DFT results

Na3Li3TePo2 [Imm2, no. 44], +2.25% uniaxial strain along [001], other dimensions held by DFT (r2SCAN) (remark: without LO-TO splitting) → top zone-centre optical mode 251 cm⁻¹
Be3CdSeTe3 [R3m, no. 160] by DFT (r2SCAN) (remark: without LO-TO splitting) → top zone-centre optical mode 532 cm⁻¹